Task: estimate the r2SCAN result for an O atom (bonded to 2 In and 2 Ga; 3.33 Å from the defect) at interstitial H (charge -1; as a hydroxyl; nearest metals Ga at 2.3 Å, Zn at 2.5 Å, Ga at 2.6 Å, In at 2.8 Å and In at 2.8 Å) in amorphous InGaZnO_x (In/Ga/Zn molar ratio 3/2/1) (remark: not checked against measurements; a learned potential made the glass; metals trap two of the electrons, and in HSE06 such forms are almost never as stable as charge +1; includes a lasting rearrangement of the glass; without the cell's charged background, about 0.2 eV higher per unit of positive charge; with the core hole its sign may differ).
Answer: initial-state O 1s binding-energy shift (relative to its element's mean in the defect-free film) -0.23 eV and initial-state O 1s binding-energy shift (relative to the same atom without the defect) -0.15 eV